Al3GaP2Sb2 (C2); DD-RSH-CAM; calculated band gap: 1.82 eV